{"formula": "vacant O site near the boundary between non-crystalline La₂O₃ and non-crystalline SiO₂", "case": "4.6 Å into the amorphous SiO2 from interface 2, at a site bonded to 2 Si", "xc": "HISS", "remark": "one site in one model; shallow levels aren't counted; the defect moves or rebonds away from this site", "stable charge with the Fermi level at the VBM of amorphous La2O3 [e]": 2, "stable charge with the Fermi level at the CBM of amorphous La2O3 [e]": -2}